Computed values

With LDA on r2SCAN+rVV10 geometries, we obtain for a freestanding (111)-oriented HfO2 thin film 5 cation layers thick, cut from the ferroelectric orthorhombic Pca2_1 phase (c-axis polarization, 5 H2O added to each side of the slab, in-plane cell area 45 Å²) (remark: the same calculation in r2SCAN+rVV10 missed its lab check; includes the effect of the field from its faces' net charge) an energy change from the bare film (per H2O taken up, negative if favorable) of -1.459 eV.
Calculations on a freestanding (001)-oriented Hf0.5Zr0.5O2 thin film 6 cation layers thick, cut from the ferroelectric orthorhombic Pca2_1 phase (polarized along c, alternating planes of hafnium and zirconium, ion pairs added at 1 per 26 Å², Cl⁻ on the positive face and H⁺ on the negative face) with HSE06 on r2SCAN+rVV10 geometries (remark: not checked against measurements; rough, as the bare film leaves this phase) yield an energy change from the bare film (per pair of charges put on the faces, taking up HCl, negative if favorable) of -1.045 eV.
Calculations on a freestanding (001)-oriented ZrO2 thin film 6 cation layers thick, cut from the ferroelectric orthorhombic Pca2_1 phase ([001] polar axis, 1×2 in-plane cell, 3 F⁻ per 53 Å² cell added to the positive side, each paired with one F replacing O on the negative side) with LDA on r2SCAN+rVV10 geometries (remark: not checked against measurements; includes the effect of the field from its faces' net charge; rough, as the bare film leaves this phase) yield an energy change from the bare film (per pair of charges put on the faces, taking up HF and giving off H2O, negative if favorable) of -3.054 eV.